We ran r2SCAN on LaNb2Ge2 (I4/mmm) and found that its reflectance (450 nm) is 49 %, its reflectance (550 nm) is 53 %, its reflectance (633 nm) is 54 % and its reflectance (650 nm) is 54 %. When Bi2AsSe (R-3m) is calculated with r²SCAN+rVV10, the reflectance (450 nm) is 84 %, the reflectance (550 nm) is 83 %, the reflectance (633 nm) is 81 % and the reflectance (650 nm) is 81 %. We ran r2SCAN on PtCu3Au (C2/c) and found that its reflectance (450 nm) is 56 %, its reflectance (550 nm) is 60 %, its reflectance (633 nm) is 64 % and its reflectance (650 nm) is 65 %. We ran r2SCAN on Ba3NiSn4 (Pmmn) and found that its reflectance (450 nm) is 47 %, its reflectance (550 nm) is 41 %, its reflectance (633 nm) is 39 % and its reflectance (650 nm) is 40 %. We ran r2SCAN on Ti2WGa (P4/mmm) and found that its reflectance (450 nm) is 55 %, its reflectance (550 nm) is 51 %, its reflectance (633 nm) is 54 % and its reflectance (650 nm) is 55 %. We ran r2SCAN on VRuRhGa (F-43m) and found that its reflectance (450 nm) is 54 %, its reflectance (550 nm) is 56 %, its reflectance (633 nm) is 57 % and its reflectance (650 nm) is 57 %. When NbW5Mo6 (Immm) is calculated with r2SCAN, the reflectance (450 nm) is 56 %, the reflectance (550 nm) is 54 %, the reflectance (633 nm) is 57 % and the reflectance (650 nm) is 59 %. We ran r2SCAN on LaRuIr2Al4 (R-3m) and found that its reflectance (450 nm) is 46 %, its reflectance (550 nm) is 42 %, its reflectance (633 nm) is 48 % and its reflectance (650 nm) is 50 %. When BaIrAs (P2_13) is calculated with r²SCAN+rVV10, the reflectance (450 nm) is 44 %, the reflectance (550 nm) is 47 %, the reflectance (633 nm) is 40 % and the reflectance (650 nm) is 39 %. When Pt2AgGa2 (P4/mbm) is calculated with r2SCAN, the reflectance (450 nm) is 47 %, the reflectance (550 nm) is 52 %, the reflectance (633 nm) is 56 % and the reflectance (650 nm) is 56 %. We ran r2SCAN on Sr8Rh5 (Pm-3m) and found that its reflectance (450 nm) is 42 %, its reflectance (550 nm) is 46 %, its reflectance (633 nm) is 57 % and its reflectance (650 nm) is 58 %. We ran r2SCAN on Sc2Ir2GaAl3 (Cm) and found that its reflectance (450 nm) is 45 %, its reflectance (550 nm) is 53 %, its reflectance (633 nm) is 55 % and its reflectance (650 nm) is 56 %. When SbP5 (P2_1/m) is calculated with r2SCAN, the reflectance (450 nm) is 48 %, the reflectance (550 nm) is 49 %, the reflectance (633 nm) is 50 % and the reflectance (650 nm) is 49 %. When Ta3AlB8 (P6/mmm) is calculated with r2SCAN, the reflectance (450 nm) is 50 %, the reflectance (550 nm) is 57 %, the reflectance (633 nm) is 62 % and the reflectance (650 nm) is 62 %. When Ba2Nb5O9 (P4/mmm) is calculated with r2SCAN, the reflectance (450 nm) is 22 %, the reflectance (550 nm) is 32 %, the reflectance (633 nm) is 34 % and the reflectance (650 nm) is 33 %. We ran r2SCAN on CaPt2Zn3 (P6/mmm) and found that its reflectance (450 nm) is 51 %, its reflectance (550 nm) is 66 %, its reflectance (633 nm) is 73 % and its reflectance (650 nm) is 73 %. When Sr2BiZnO5 (Cmc2_1) is calculated with r2SCAN, the reflectance (450 nm) is 16 %, the reflectance (550 nm) is 14 %, the reflectance (633 nm) is 15 % and the reflectance (650 nm) is 15 %. We ran r2SCAN on ZrCuIn (Cmcm) and found that its reflectance (450 nm) is 47 %, its reflectance (550 nm) is 49 %, its reflectance (633 nm) is 52 % and its reflectance (650 nm) is 52 %. We ran r2SCAN on LaMg2Cu2Ge2 (R-3m) and found that its reflectance (450 nm) is 49 %, its reflectance (550 nm) is 39 %, its reflectance (633 nm) is 47 % and its reflectance (650 nm) is 48 %. We ran r2SCAN on LaIr3 (R-3m) and found that its reflectance (450 nm) is 59 %, its reflectance (550 nm) is 62 %, its reflectance (633 nm) is 65 % and its reflectance (650 nm) is 65 %. When MgMnRhCu (I-4m2) is calculated with r2SCAN, the reflectance (450 nm) is 58 %, the reflectance (550 nm) is 57 %, the reflectance (633 nm) is 62 % and the reflectance (650 nm) is 62 %. When Hf2CoIr (P4/mmm) is calculated with r2SCAN, the reflectance (450 nm) is 42 %, the reflectance (550 nm) is 45 %, the reflectance (633 nm) is 45 % and the reflectance (650 nm) is 47 %. We ran r2SCAN on YRh2Ge (I4/mmm) and found that its reflectance (450 nm) is 47 %, its reflectance (550 nm) is 51 %, its reflectance (633 nm) is 53 % and its reflectance (650 nm) is 53 %. We ran r2SCAN on Hf8C5N3 (R-3m) and found that its reflectance (450 nm) is 27 %, its reflectance (550 nm) is 21 %, its reflectance (633 nm) is 27 % and its reflectance (650 nm) is 29 %.